At the PBE level, a sheet of Hf2S3Se shows an electron affinity of 5.10 eV.
At the PBEsol level, Sc2O2Te [#139] (+2% [001] uniaxial strain) shows a volume of 16.1 Å³/atom.